Simulation summary

Calculations on the CH₃C(O)CC(CH₃)O* + O* → CH₃C(O)CC(CH₂)O* + OH* step on the (211) surface of Ir with r²SCAN+rVV10//rev-vdW-DF2 (remark: the same calculation in rev-vdW-DF2 missed its lab check) yield a reaction barrier referenced to the separately adsorbed reactants of 1.50 eV.

With r²SCAN+rVV10//rev-vdW-DF2, we obtain for the surface reaction Ti(N(CH₃)₂)2Cl₂(ads) + AlI₂(ads) → Ti(N(CH₃)₂)2Cl(ads) + AlClI₂(ads) on aluminum-terminated γ-TiAl(110) (remark: the same calculation in rev-vdW-DF2 missed its lab check; a lower minimum lies just before the saddle; the slab's lower magnetic state isn't used) a reaction barrier referenced to the separately adsorbed reactants of 0.49 eV.

With r²SCAN+rVV10//rev-vdW-DF2, we obtain for cyclo[C(CHCH)CHCHCHCHCH](ads) + O(ads) → cyclo[C(CHC)CHCHCHCHCH](ads) + OH(ads) on Ru(101̄1) (remark: the same calculation in rev-vdW-DF2 missed its lab check) a reaction barrier referenced to the separately adsorbed reactants of 1.37 eV.

Calculations on the reaction Rh(EtCp)(cod)* + H* → Rh(cod)* + EtCpH* on Rh(111) (EtCpH: 1-ethylcyclopentadiene, cod: 1,5-cyclooctadiene) with RPBE//rev-vdW-DF2 (remark: only an estimate, as no saddle converged; further bonds break past the saddle) yield a reaction barrier referenced to the separately adsorbed reactants of 0.75 eV.